{"compound": "CaHMgP", "space_group": "P4/nmm, #129", "method": "PET-OMAD-S (machine-learned potential)", "remark": "without LO-TO splitting", "highest phonon wavenumber at q = 0 (without LO–TO splitting) [cm⁻¹]": 930}
{"compound": "MgBe5S2Te4", "space_group": "P3m1", "system": "-1.5% uniaxial strain along [0001]", "method": "DFT-HSE06", "remark": "without LO-TO splitting", "highest phonon wavenumber at q = 0 (without LO–TO splitting) [cm⁻¹]": 632}
{"compound": "tantalum(V) oxide", "space_group": "C2/m, #12", "system": "at 9 GPa", "method": "DFT-PBEsol", "remark": "without LO-TO splitting", "highest phonon wavenumber at q = 0 (without LO–TO splitting) [cm⁻¹]": 1015}
{"compound": "Ag2CdO4Pb", "space_group": "I-42m, #121", "method": "SevenNet-0 (machine-learned potential)", "remark": "without LO-TO splitting", "highest phonon wavenumber at q = 0 (without LO–TO splitting) [cm⁻¹]": 457}
{"compound": "NbO6SnTa", "space_group": "Cm, #8", "system": "-1% biaxial strain in the (001) plane", "method": "DFT-r2SCAN", "remark": "without LO-TO splitting", "highest phonon wavenumber at q = 0 (without LO–TO splitting) [cm⁻¹]": 857}
{"compound": "CoTeI", "space_group": "Pmmn", "system": "at 3 GPa", "method": "r2SCAN+rVV10", "remark": "without LO-TO splitting", "highest phonon wavenumber at q = 0 (without LO–TO splitting) [cm⁻¹]": 268}
{"compound": "GeS4Sc2", "space_group": "R-3m, #166", "method": "rVV10", "remark": "without LO-TO splitting", "highest phonon wavenumber at q = 0 (without LO–TO splitting) [cm⁻¹]": 347}
{"compound": "Co2CuNb", "space_group": "Fm-3m, #225", "system": "+1.5% biaxial strain in the (001) plane, other dimensions held", "method": "DFT-r2SCAN", "remark": "without LO-TO splitting", "highest phonon wavenumber at q = 0 (without LO–TO splitting) [cm⁻¹]": 237}
{"compound": "CdK2SiTe4", "space_group": "I-42m, #121", "system": "+3.6% shear strain between [110] and [001]", "method": "DFT-PBEsol", "remark": "without LO-TO splitting", "highest phonon wavenumber at q = 0 (without LO–TO splitting) [cm⁻¹]": 336}
{"compound": "NbNi2Si2", "space_group": "I4/mmm, #139", "method": "AM05", "remark": "without LO-TO splitting", "highest phonon wavenumber at q = 0 (without LO–TO splitting) [cm⁻¹]": 555}
{"compound": "S3SnZn", "space_group": "R-3, #148", "method": "MACE-MPA-0+D3(BJ) (machine-learned potential)", "remark": "without LO-TO splitting", "highest phonon wavenumber at q = 0 (without LO–TO splitting) [cm⁻¹]": 347}
{"compound": "CaGePt", "space_group": "Imm2, #44", "method": "DFT-r2SCAN", "remark": "without LO-TO splitting", "highest phonon wavenumber at q = 0 (without LO–TO splitting) [cm⁻¹]": 236}